Relaxed structures from a DFT study of gaseous TeCl(OtBu); name: (tert-butoxo)chlorotellurium

They can include metastable forms and fragments. An ion may have rearranged or come apart. Learned potentials proposed many of the starting structures.

The neutral form of TeCl(OtBu) (4 C, 1 Cl, 9 H, 1 O and 1 Te atoms, singlet), relaxed in ωB97X-D3(BJ):
16
pbc="F F F"
Te -1.614 1.748 -1.608
Cl -1.452 0.448 -3.533
C 0.537 1.141 0.958
C -0.1 -0.032 0.214
C -0.415 -1.179 1.173
C 0.788 -0.51 -0.932
O -1.41 0.363 -0.288
H -0.13 1.491 1.761
H 1.496 0.839 1.407
H 0.737 1.979 0.271
H -1.091 -0.835 1.97
H 0.51 -1.559 1.635
H -0.904 -2.002 0.633
H 1.747 -0.881 -0.537
H 0.297 -1.322 -1.488
H 1.006 0.309 -1.636

The cation of TeCl(OtBu) (4 C, 1 Cl, 9 H, 1 O and 1 Te atoms, charge +1, doublet), relaxed in ωB97X-D3(BJ):
16
pbc="F F F"
Te 0.841 -2.223 1.765
Cl 2.38 -2.685 0.184
C -0.805 -0.856 -0.755
C -0.126 0.185 0.121
C -1.09 1.254 0.609
C 1.131 0.771 -0.501
O 0.302 -0.497 1.413
H -0.102 -1.639 -1.084
H -1.663 -1.313 -0.238
H -1.187 -0.369 -1.664
H -0.592 1.94 1.308
H -1.964 0.806 1.104
H -1.442 1.838 -0.255
H 1.641 1.439 0.208
H 0.847 1.362 -1.384
H 1.83 -0.012 -0.83

The anion of TeCl(OtBu) (4 C, 1 Cl, 9 H, 1 O and 1 Te atoms, charge -1, doublet), relaxed in ωB97X-D3(BJ):
16
pbc="F F F"
Te -0.942 2.121 1.677
Cl -2.77 3.822 2.659
C -0.763 -1.145 0.432
C 0.302 -0.135 -0.023
C -0.134 0.527 -1.34
C 1.642 -0.857 -0.229
O 0.529 0.841 0.976
H -0.908 -1.943 -0.317
H -0.455 -1.607 1.385
H -1.724 -0.634 0.595
H 0.625 1.261 -1.658
H -0.263 -0.22 -2.143
H -1.087 1.06 -1.197
H 1.567 -1.645 -0.999
H 1.967 -1.316 0.719
H 2.413 -0.132 -0.537

The neutral form of Te(OtBu) (4 C, 9 H, 1 O and 1 Te atoms, doublet), relaxed in ωB97X-D3(BJ):
15
pbc="F F F"
Te 2.907 1.044 -0.077
C 0.495 -1.331 -0.249
C 0.099 0.091 0.146
C -0.333 0.906 -1.072
C -1.001 0.073 1.207
O 1.213 0.745 0.81
H 1.303 -1.319 -0.997
H 0.84 -1.891 0.634
H -0.366 -1.862 -0.685
H -0.577 1.937 -0.773
H -1.224 0.458 -1.539
H 0.469 0.937 -1.826
H -0.665 -0.483 2.095
H -1.249 1.1 1.514
H -1.911 -0.407 0.813

The cation of Te(OtBu) (4 C, 9 H, 1 O and 1 Te atoms, charge +1, triplet), relaxed in ωB97X-D3(BJ):
15
pbc="F F F"
Te 2.888 1.079 -0.02
C 0.499 -1.34 -0.252
C 0.052 0.064 0.123
C -0.342 0.908 -1.079
C -0.993 0.079 1.225
O 1.248 0.747 0.764
H 1.284 -1.319 -1.029
H 0.869 -1.887 0.628
H -0.354 -1.896 -0.667
H -0.564 1.943 -0.782
H -1.245 0.484 -1.543
H 0.45 0.909 -1.849
H -0.644 -0.477 2.106
H -1.238 1.109 1.522
H -1.91 -0.402 0.852

The anion of Te(OtBu) (4 C, 9 H, 1 O and 1 Te atoms, charge -1, singlet), relaxed in ωB97X-D3(BJ):
15
pbc="F F F"
Te 2.984 1.037 -0.147
C 0.482 -1.332 -0.242
C 0.121 0.105 0.164
C -0.334 0.902 -1.068
C -1.013 0.074 1.201
O 1.198 0.74 0.819
H 1.326 -1.318 -0.95
H 0.798 -1.902 0.647
H -0.376 -1.845 -0.711
H -0.602 1.929 -0.769
H -1.208 0.43 -1.552
H 0.49 0.968 -1.795
H -0.684 -0.481 2.095
H -1.263 1.102 1.51
H -1.92 -0.408 0.796
